| crystal | case | theory | remark | lower bound on log10 of the ratio of the uptake rate on H-terminated SiGe to that on SiO2 at 150 °C | lower bound on log10 of the ratio of the uptake rate on H-terminated SiGe to that on SiO2 at 250 °C | lower bound on log10 of the ratio of the uptake rate on H-terminated SiGe to that on SiO2 at 350 °C | upper limit of log10 uptake-rate selectivity for H-terminated SiGe over SiO2 at 150 °C | upper limit of log10 uptake-rate selectivity for H-terminated SiGe over SiO2 at 250 °C | upper limit of log10 uptake-rate selectivity for H-terminated SiGe over SiO2 at 350 °C |
|---|---|---|---|---|---|---|---|---|---|
| Si0.5Ge0.5(100)-(2×1), with one H on each dimer atom versus amorphous SiO2 with 4.1 OH per nm² | initial uptake of HfCl4 with no inhibitor, precursor pressure at the surface 10 Pa | transition-state theory on ωB97M-V//r2SCAN+rVV10 (no better than guessing on published processes) | r2SCAN+rVV10 missed its lab check on sticking probabilities; first steps on ideal surfaces, not a film's selectivity; one patch of a glass that a learned potential made; the limits are for a further step that takes 1 s or no time; the slab has a lower form; this approach missed its lab check on selectivity | -16.0 | -13.6 | -11.9 | -12.5 | -10.9 | -9.8 |